Computed values

Within harmonic transition-state theory on r2SCAN+rVV10//rev-vdW-DF2, Ir(CH2CHCH2)(CO)3* dissociation to Ir(CH2CCH2)(CO)3* + H* on CH2CHCH2/Ir(111) with 3.1 CH2CHCH2 species/nm² (periodic surface cell of 1.61 square nanometres) (remark: the same calculation in rev-vdW-DF2 missed its lab check on clean surfaces' barriers; a bond is so stretched that an adsorbate may be little more than its pieces; a ligand is bound by another atom than usual; the barrier may be far too high, as the path may not begin at the reactant's lowest pose; may be too fast, as any rise to the separated fragments isn't counted) is found to have a log10 of the forward rate constant in s⁻¹ at 200 °C of 10.7, a log10 of the forward rate constant in s⁻¹ at 300 °C of 11.1 and a log10 of the forward rate constant in s⁻¹ at 400 °C of 11.5.

the dissociation of adsorbed AlH2(Me-amd) into adsorbed AlH2 and adsorbed Me-amd on Al/Ru-terminated RuAl(110) (Me-amd: N,N'-dimethylacetamidinate) was studied in harmonic transition-state theory on optB88-vdW//rev-vdW-DF2 (remark: the same calculation in rev-vdW-DF2 missed its lab check on barriers; only an estimate, as no saddle converged; further bonds break past the saddle), where its log10 of the forward rate constant in s⁻¹ at 200 °C equals -7.6, its log10 of the forward rate constant in s⁻¹ at 300 °C equals -4.6, its log10 of the forward rate constant in s⁻¹ at 400 °C equals -2.5, its log10 kb (s⁻¹ per site, unit coverages) at 300 °C equals 4.5 and its log10 of the reactive sticking coefficient at 300 °C equals 0.0.